* CoNi [R-3m, #166], neutral vacancy on the Co sublattice, 32-atom cell: DFT (PBEsol) mean density of states in a window of roughly ±0.4 eV centred on EF 1.174 states/eV per atom, spin polarization near the Fermi level -67.63 %, M_tot per cell 35.7 Bohr magnetons, maximum site-projected spin moment 1.777 Bohr magnetons
* TiTaSi4 [Amm2], (010) surface, 7.1 Å film: r²SCAN+SOC mean density of states in a window of roughly ±0.2 eV centred on EF 0.405 states/eV per atom
* willemite-II silicon nitride, neutral vacancy on the Si sublattice, 28-atom cell, Si-rich: DFT (PBEsol) energy of formation 10.82 eV
* LiC [Immm, #71], neutral Li self-interstitial, 32-atom cell: r2SCAN meta-GGA maximum displacement of a host atom from its unrelaxed position 0.183 Å
* AlSb [F-43m], neutral Al-on-Sb antisite, 32-atom cell, Al-rich: SevenNet-l3i5 (machine-learned potential) energy of formation 1.15 eV
* Ta3Nb3C2N4 [Cm, #8]: r2SCAN meta-GGA ΔHf -1.07 eV per atom
* BiSbSeTe2 [R3m], neutral Bi vacancy, under +2.4% of biaxial strain in the (0001) plane, 35-atom cell: PBE+D3(BJ) average outward breathing displacement of the defect's nearest neighbours 0.063 Å, maximum displacement of a host atom from its unrelaxed position 0.135 Å
* Cr4S3Se3 [R3, #146], neutral vacancy on the Cr sublattice (site 3 of 4), 30-atom cell, from the pure elements: PET-OMat-S (machine-learned potential) energy of formation 2.34 eV
* BaGe5 [Imma], As substituting for Ge (site 1 of 3), 3.33% As: DFT (PBEsol) mean density of states in a window of roughly ±0.4 eV centred on EF 0.296 states/eV per atom
* Na3As-type sodium antimonide (0001) surface, 14.3 Å film: PBE+D3 (remark: doubtful: it includes the strain energy of another functional's geometry) E_surf 0.45 J/m²
* Al3GaAs2Sb2 [P3m1, #156]: PET-MAD-S 1.6 (machine-learned potential) B0 59 GPa
* metacinnabar (mercury sulfide): DFT-LDA speed of sound (longitudinal, polycrystalline) 3.323 km s⁻¹, vt (polycrystal) 1.423 km s⁻¹, Debye temperature from elastic wave velocities 164.2 K [observed: HgS (cinnabar, P3121): longitudinal speed of sound = 2.4 km/s, transverse speed of sound = 1.27 km/s; HgS (phase not stated): Debye temperature = 152 K (calorimetric, extrapolated to 0 K)]